DFT results

Compound	Space group	Method	Result
Fe2IrO6	No. 136	r2SCAN+U	magnitude of ms(Fe) with SOC 3.84 μ_B; magnitude of ms(Ir) with SOC 0.49 μ_B
Cm4NiRh3	No. 25	r²SCAN	magnitude of the Cm spin magnetic moment with spin-orbit coupling 6.59 μ_B
Br6PuSr	No. 148	r2SCAN+U	magnitude of ms(Pu) with SOC 3.84 μ_B; total spin moment (SOC included) 3.86 μB per formula unit
NaCrPu2N4	Cmcm	r²SCAN	magnitude of ms(Cr) with SOC 1.87 μ_B; magnitude of ms(Pu) with SOC 3.69 μ_B; magnitude of ms(N) with SOC 0.20 μ_B; total spin moment (SOC included) 10.67 μB per formula unit